First-principles data

Within HSEsol, the Li-Li pair (Li_Be–Li_Be) in wurtzite BeO (energetically preferred configuration in each charge state) (remark: not checked against measurements) is found to have a relaxation volume in charge state 0 of 11.0 Å3, a biaxial strain coefficient of the formation energy, (001) plane, tensile strain positive, charge state q = 0 of -206 meV/%, a dE_f/dε for uniaxial stress ∥ [100] (ε > 0 in tension, q = 0, min. over orientations) of -150 meV/% and a highest slope of formation energy vs. tensile strain among defect orientations, uniaxial stress along [100], charge 0 of 37 meV/%. Within hybrid DFT (HSE06), the Sn-Al pair (Sn_C–Al_C) in diamond (C) (energetically preferred configuration in each charge state) is found to have an Ω_rel for q = +1 with E_F at the valence-band maximum of 22.0 Å3, a relaxation volume (charge state +1, electron reservoir at the CBM) of 22.9 Å3, a biaxial strain coefficient of the formation energy ((001) plane, tensile strain positive) in charge state +1, Fermi energy at the valence-band maximum of -1139 meV/%, a rate of change of the formation energy with uniaxial-stress tensile strain along [110], q = +1, Fermi energy at the valence band edge, lowest value over orientations of -711 meV/% and a maximum strain derivative of the defect formation energy over orientations, uniaxial tension along [110], charge state +1, Fermi level at the VBM of -416 meV/%. Within DFT (r2SCAN), the Ti-Si pair (Ti_Al–Si_Al) in Al1 N1 (energetically preferred configuration in each charge state) (remark: not checked against measurements) is found to have a relaxation volume in charge state 0 of 3.1 Å3, a biaxial strain coefficient of the formation energy, (001) plane, tensile strain positive, charge state q = 0 of -138 meV/%, a dE_f/dε for uniaxial stress ∥ [100] (ε > 0 in tension, q = 0, min. over orientations) of -70 meV/% and a highest slope of formation energy vs. tensile strain among defect orientations, uniaxial stress along [100], charge 0 of -36 meV/%. Within DFT (r2SCAN), the vacancy-Cd pair (V_Zn–Cd_Zn) in O1 Zn1 (lowest-energy structure on the migration pathway) (remark: a rival form or path lies close; not checked against measurements) is found to have an Ω_rel for q = -2 with E_F at the valence-band maximum of 6.3 Å3 and a relaxation volume (charge state -2, electron reservoir at the CBM) of 3.0 Å3. An interstitial Ga atom (Ga_i) in θ-Al2O3 (lowest-energy structure on the migration pathway) was studied in DFT (PBEsol) (remark: a rival form or path lies close; not checked against measurements), where its Ω_rel for q = +3 with E_F at the valence-band maximum equals 14.3 Å3 and its relaxation volume (charge state +3, electron reservoir at the CBM) equals 35.9 Å3. The Sc-Li pair (Sc_Mg–Li_Mg) in Mg1 O1 (energetically preferred configuration in each charge state) was studied in HSEsol (remark: not checked against measurements), where its Ω_rel for q = +1 with E_F at the valence-band maximum equals 4.1 Å3 and its relaxation volume (charge state +1, electron reservoir at the CBM) equals 14.2 Å3. Ag on Ga's site in CuAu-I ordered InGaAs2 (P-4m2) (an ordered alloy, in its lowest form at each charge) was studied in DFT (r2SCAN) (remark: not checked against measurements), where its Ω_rel for q = -1 with E_F at the valence-band maximum equals 5.3 Å3, its relaxation volume (charge state -1, electron reservoir at the CBM) equals -10.1 Å3, its biaxial strain coefficient of the formation energy ((001) plane, tensile strain positive) in charge state -1, Fermi energy at the valence-band maximum equals -55 meV/% and its dE_f/dε under uniaxial stress ∥ [100] (tetragonal setting, tensile ε > 0, charge state -1, E_F = E_VBM) equals -27 meV/%. Within DFT (PBEsol), the vacancy-Au pair (V_Ta–Au_Ta) in WC-type TaN (lowest-energy structure on the migration pathway) (remark: a rival form or path lies close; not checked against measurements) is found to have an Ω_rel of -0.4 Å3. Within DFT (r2SCAN), the In-In pair (In_Hf–In_Hf) in monoclinic HfO2 (P21/c) (energetically preferred configuration in each charge state) (remark: the pair may not be bound; not checked against measurements) is found to have an Ω_rel for q = -2 with E_F at the valence-band maximum of 8.9 Å3, a relaxation volume (charge state -2, electron reservoir at the CBM) of 7.1 Å3, a biaxial strain coefficient of the formation energy ((001) plane, tensile strain positive) in charge state -2, Fermi energy at the valence-band maximum of -156 meV/% and a slope of defect formation energy vs. tensile strain, uniaxial stress along [100], charge -2, Fermi level at the valence band edge of -120 meV/%. Within DFT (r2SCAN), interstitial F in NbB2 (P6/mmm) (most stable site, F next to 1 B) (remark: the real crystal is probably full of vacancies, unlike this ideal one; rough, from a coarse k-mesh) is found to have an Ω_rel of 12.8 Å3. Within hybrid DFT (HSE06), S on Ge's site next to interstitial H in diamond-cubic Ge (Fd-3m) (in its lowest form at each charge) is found to have an Ω_rel for q = +1 with E_F at the valence-band maximum of 10.5 Å3, a relaxation volume (charge state +1, electron reservoir at the CBM) of 18.7 Å3, a biaxial strain coefficient of the formation energy ((001) plane, tensile strain positive) in charge state +1, Fermi energy at the valence-band maximum of -62 meV/%, a rate of change of the formation energy with uniaxial-stress tensile strain along [110], q = +1, Fermi energy at the valence band edge, lowest value over orientations of -74 meV/% and a maximum strain derivative of the defect formation energy over orientations, uniaxial tension along [110], charge state +1, Fermi level at the VBM of 13 meV/%. The Co-Zn pair (Co_i–Zn_Si) in Si (energetically preferred configuration in each charge state) was studied in DFT (r2SCAN), where its Ω_rel for q = -1 with E_F at the valence-band maximum equals 2.1 Å3, its relaxation volume (charge state -1, electron reservoir at the CBM) equals 4.9 Å3, its biaxial strain coefficient of the formation energy ((001) plane, tensile strain positive) in charge state -1, Fermi energy at the valence-band maximum equals -16 meV/%, its rate of change of the formation energy with uniaxial-stress tensile strain along [110], q = -1, Fermi energy at the valence band edge, lowest value over orientations equals -18 meV/% and its maximum strain derivative of the defect formation energy over orientations, uniaxial tension along [110], charge state -1, Fermi level at the VBM equals 3 meV/%. N on O's site next to N on O's site in α-quartz GeO2 (P3121) (in its lowest form at each charge) was studied in DD-r2SCAN (remark: not checked against measurements), where its Ω_rel for q = +1 with E_F at the valence-band maximum equals -23.8 Å3 and its relaxation volume (charge state +1, electron reservoir at the CBM) equals -16.2 Å3. The H-Y pair (H_i–Y_Zr) in zircon-type ZrSiO4 (energetically preferred configuration in each charge state) was studied in DFT (r2SCAN) (remark: the pair may not be bound; not checked against measurements), where its Ω_rel for q = -2 with E_F at the valence-band maximum equals 11.6 Å3, its relaxation volume (charge state -2, electron reservoir at the CBM) equals 2.8 Å3, its biaxial strain coefficient of the formation energy ((001) plane, tensile strain positive) in charge state -2, Fermi energy at the valence-band maximum equals -130 meV/%, its rate of change of the formation energy with uniaxial-stress tensile strain along [100], q = -2, Fermi energy at the valence band edge, lowest value over orientations equals -88 meV/% and its maximum strain derivative of the defect formation energy over orientations, uniaxial tension along [100], charge state -2, Fermi level at the VBM equals -36 meV/%. Within DD-r2SCAN, substitutional Pt on the In site (Pt_In) in In1 P1 (energetically preferred configuration in each charge state) (remark: the spin is unsure) is found to have an Ω_rel for q = -1 with E_F at the valence-band maximum of -14.0 Å3, a relaxation volume (charge state -1, electron reservoir at the CBM) of -28.1 Å3, a minimum dE_f/dε over defect orientations for biaxial tensile strain in the (001) plane, q = -1, E_F at the VBM of 17 meV/%, a largest (most positive) strain derivative of the formation energy among defect orientations, (001) biaxial tension, charge state -1, Fermi level at the valence band maximum of 77 meV/%, a rate of change of the formation energy with uniaxial-stress tensile strain along [110], q = -1, Fermi energy at the valence band edge, lowest value over orientations of -25 meV/% and a maximum strain derivative of the defect formation energy over orientations, uniaxial tension along [110], charge state -1, Fermi level at the VBM of 42 meV/%. Within DFT (r2SCAN), one excess Al atom in orthorhombic Al3 Ni5 (Cmmm) (on the Ni sublattice, displacing the host Ni, axes chosen with a < b) (remark: may depend on the cell's size) is found to have a point-defect relaxation volume from a 192-site supercell calculation of 23.4 Å3 and a distance from the point-defect atom to the closest nickel atom of 2.49 angstrom. Within hybrid DFT (HSE06), the Mg-Li pair (Mg_Ga–Li_Ga) in Ga1 N1 (energetically preferred configuration in each charge state) (remark: the pair may not be bound; not checked against measurements) is found to have an Ω_rel for q = -3 with E_F at the valence-band maximum of 5.9 Å3, a relaxation volume (charge state -3, electron reservoir at the CBM) of -12.4 Å3, a biaxial strain coefficient of the formation energy ((001) plane, tensile strain positive) in charge state -3, Fermi energy at the valence-band maximum of -78 meV/%, a rate of change of the formation energy with uniaxial-stress tensile strain along [100], q = -3, Fermi energy at the valence band edge, lowest value over orientations of -28 meV/% and a maximum strain derivative of the defect formation energy over orientations, uniaxial tension along [100], charge state -3, Fermi level at the VBM of -24 meV/%. Within HSEsol, the Ca-Ca pair (Ca_La–Ca_La) in rhombohedral LaAlO3 (R-3c) (energetically preferred configuration in each charge state) (remark: rough, as the host's stress is far from linear; not checked against measurements) is found to have an Ω_rel for q = +1 with E_F at the valence-band maximum of -3.2 Å3 and a relaxation volume (charge state +1, electron reservoir at the CBM) of -5.0 Å3. B on Si's site next to interstitial C in 4H-SiC (P63mc) (in its lowest form at each charge) was studied in DFT (r2SCAN) (remark: not checked against measurements), where its Ω_rel for q = -1 with E_F at the valence-band maximum equals 2.2 Å3, its relaxation volume (charge state -1, electron reservoir at the CBM) equals 1.8 Å3, its biaxial strain coefficient of the formation energy ((001) plane, tensile strain positive) in charge state -1, Fermi energy at the valence-band maximum equals 20 meV/%, its rate of change of the formation energy with uniaxial-stress tensile strain along [100], q = -1, Fermi energy at the valence band edge, lowest value over orientations equals -57 meV/% and its maximum strain derivative of the defect formation energy over orientations, uniaxial tension along [100], charge state -1, Fermi level at the VBM equals 139 meV/%. Within hybrid DFT (HSE06), substitutional Au on the Si site (Au_Si) in alpha-quartz SiO2 (energetically preferred configuration in each charge state) (remark: not checked against measurements) is found to have an Ω_rel for q = +1 with E_F at the valence-band maximum of 16.5 Å3 and a relaxation volume (charge state +1, electron reservoir at the CBM) of 33.3 Å3. Within DFT (r2SCAN), the N-F pair (N_O–F_O) in sinoite (Si2N2O) (energetically preferred configuration in each charge state) (remark: not checked against measurements) is found to have an Ω_rel for q = +1 with E_F at the valence-band maximum of 1.9 Å3 and a relaxation volume (charge state +1, electron reservoir at the CBM) of 12.6 Å3. Within hybrid DFT (HSE06), Si on P's site in zinc-blende GaP (F-43m) (in its lowest form at each charge) (remark: not checked against measurements) is found to have a relaxation volume in charge state 0 of 4.6 Å3, a biaxial strain coefficient of the formation energy, (001) plane, tensile strain positive, charge state q = 0 of -29 meV/%, a dE_f/dε for uniaxial stress ∥ [110] (ε > 0 in tension, q = 0, min. over orientations) of -34 meV/% and a highest slope of formation energy vs. tensile strain among defect orientations, uniaxial stress along [110], charge 0 of 6 meV/%. An interstitial O atom (O_i) in cubic Al2 Pt1 (Fm-3m) (another low-energy site, O next to 3 Al, host Pt displaced off lattice sites, 1.15 Å from the nearest ideal Pt site) was studied in DFT (r2SCAN) (remark: rough, from a coarse k-mesh), where its Ω_rel equals 5.6 Å3. An interstitial Br atom (Br_i) in zinc-blende BN (lowest-energy structure on the migration pathway) was studied in DFT (PBEsol) (remark: a rival form or path lies close; not checked against measurements), where its Ω_rel for q = -1 with E_F at the valence-band maximum equals 26.5 Å3 and its relaxation volume (charge state -1, electron reservoir at the CBM) equals 26.1 Å3.